Computed values

Formula  Space group  System  experimental value  Method  Result
triclinic MnNi4Au  P-1  on the lattice of MnPd4Au  -  DFT (PBEsol)  density of states within about 0.4 eV of the Fermi level 1.723 states/eV per atom; spin polarisation near the Fermi level -34.35 %; largest spin moment on one atom 3.931 μB
tetragonal diiron boride  I4/mcm  spins parallel  Fe2B (I4/mcm): band gap 0 eV (a metal, no gap)  PBEsol+SOC  calculated band gap 0.00 eV
trigonal Ti2WS2Se4  P3m1  -  -  r²SCAN+D3(BJ)  density 5.763 g/cm³; mean distance to the nearest neighbour 2.505 Å; lattice constant a 3.354 Å; mean distance from the Ti site to its 6 nearest neighbours 2.533 Å
rhombohedral NiAgCu5  R3m  +1% biaxial strain in the (0001) plane  -  DFT (r2SCAN)  density of states within about 0.2 eV of the Fermi level 0.425 states/eV per atom; energy relative to the unstrained cell 2.184 meV/atom; mean in-plane stress, positive in tension 2.718 GPa